First-principles data

| Crystal | Symmetry | System | Method | Remark | Result |
|---|---|---|---|---|---|
| TlCdSbBr6 | P312 | - | PET-OMAD-S (machine-learned potential) | without LO-TO splitting | top optical phonon 164 cm⁻¹ |
| CaInNO | Pca21 | - | SevenNet-l3i5 (machine-learned potential) | - | bulk modulus 88 GPa |
| Cu4Hg2SnGeSe8 | Amm2 | +2.25% shear strain between [010] and [100] | PBEsol | - | energy relative to the unstrained cell 0.443 meV/atom; shear stress 0.282 GPa |
| Cr3Sn | Pm-3n | on the lattice of Mo3Sn | WC | - | density of states within about 0.2 eV of the Fermi level 1.295 states/eV per atom; largest spin moment on one atom 0.000 μB |
| YPt2B2C (yttrium platinum borocarbide) | I4/mmm | +1% uniaxial strain along [001] | r2SCAN | - | density of states within about 0.2 eV of the Fermi level 0.344 states/eV per atom; energy relative to the unstrained cell 1.260 meV/atom; uniaxial stress, positive in tension 3.169 GPa |
| intermetallic Ba4Ni | Fdd2 | - | r2SCAN | - | lattice constant a 14.90 Å; lattice constant b 15.24 Å; lattice constant c 9.129 Å; density 3.895 g/cm³; mean distance to the nearest neighbour 3.065 Å; longest distance from Ni to its first shell of neighbours 3.156 Å |
| Ir3Co4Ag | Cm | - | PET-OMat-S (machine-learned potential) | - | energy of formation 0.2 eV per atom |
| rhombohedral potassium niobium oxide | R3m | - | rSCAN | - | calculated smallest direct gap 3.890 eV |
| NbNi3Si2 | C2/m | - | PET-OMat-S (machine-learned potential) | - | shear modulus (Hill average) 75.57 GPa; Young's modulus (Hill average) 200.1 GPa; Poisson's ratio (Hill average) 0.324; longitudinal speed of sound in a polycrystal 6.399 km/s; transverse speed of sound in a polycrystal 3.263 km/s; elastic Debye temperature 466.8 K |
| HfSbTe4 | C2/m | C2/m order with 67% unlike pairs | rev-vdW-DF2 | - | density of states within about 0.4 eV of the Fermi level 0.453 states/eV per atom |
| HfPtGe (hafnium platinum germanide) | P-62m | - | SCAN | - | energy of formation -1.0 eV per atom |
| MnV2S6 | C2/m | - | MS0 | doubtful | net moment 0.1 μB per atom |
| intermetallic Fe3Sn | P63/mmc | +1% biaxial strain in the (10-10) plane | PBEsol+DMFT | - | largest lasting moment of a d shell in the paramagnet 1.768 μB; largest instantaneous moment of a d shell 2.305 μB |
| CdBr2 (cadmium(II) bromide) | - | free-standing 2D crystal, +2% uniaxial strain in its plane, at right angles to a shortest lattice vector | HSE06 | - | electron affinity 3.8 eV |
| VSn2S6 (vanadium tin sulfide) | C2/m | - | LDA (VWN) | - | density of states within about 0.2 eV of the Fermi level 0.484 states/eV per atom; spin polarisation near the Fermi level 74.83 %; largest spin moment on one atom 0.881 μB |
| Ca4PdO6 | R-3c | - | SevenNet-l3i5+D3(BJ) (machine-learned potential) | - | volume 13 Å³ per atom |
| LiAg2MoO3F3 | R3 | - | HSE12 | - | calculated smallest direct gap 4.457 eV |
| Ga4Al3As7 (gallium aluminum arsenide) | R3 | at 2 GPa | LAK | doubtful: the result may owe much to the strain of another method's geometry | hole mass (harmonic mean over directions) 0.224 m_e |
| intermetallic YHgPb | P63mc | - | PBEsol | - | lowest optical phonon at the zone centre (negative if imaginary) -26.20 cm⁻¹ |
| SnSi4Ge4C | Cm | +2.25% biaxial strain in the (100) plane, other dimensions held | r2SCANh+SOC | - | energy relative to the unstrained cell 12.94 meV/atom; mean in-plane stress, positive in tension 4.431 GPa |
| Fe3Ni5 | R-3m | at 2.5 GPa | r2SCAN | - | volume 11 Å³ per atom |
| In3Al3PSb5 | Pmm2 | - | MS-PBEl | doubtful | extinction coefficient at 589 nm 5.223; refractive index at 193 nm 0.482 |
| CsKUBr6 (cesium potassium uranium bromide) | F-43m | - | r2SCAN-L | doubtful: the cells may be in different spin or electronic states, so their differences needn't come from the stated change | density of states within about 0.2 eV of the Fermi level 0.922 states/eV per atom; largest spin moment on one atom 2.141 μB |
| intermetallic YHfPt6 | P4/mmm | - | PBEsol | without LO-TO splitting | top optical phonon 205 cm⁻¹ |
| BaPdAgBiSb | Pma2 | at 4.5 GPa | r2SCAN | - | density of states within about 0.4 eV of the Fermi level 0.367 states/eV per atom |
| Rb2SrSn2Te4 (rubidium strontium tin telluride) | C2/m | - | PBEsol | - | mean electron mass 0.22 electron masses |
| Cd3PbTe4 | P-43m | - | MACE-MPA-0 (machine-learned potential) | - | volume 40 Å³ per atom |
| C4H5N3O2 | P1 | at 2 GPa | BLYP+D3 | - | hole mass (harmonic mean over directions) 1.377 m_e |
| MgAs2O6 | P-421m | - | SCAN | - | volume 10 Å³ per atom |
| intermetallic V3Ga3Al2 | Pmmm | - | mBEEF | - | energy of formation -0.2 eV per atom |
| CoNi5S8 | F-43m | +1.6% uniaxial strain along [110] | WC | - | density of states within about 0.4 eV of the Fermi level 0.598 states/eV per atom |
| CH4N2S | P21212 | at 0.5 GPa | LDA | - | volume 9 Å³ per atom |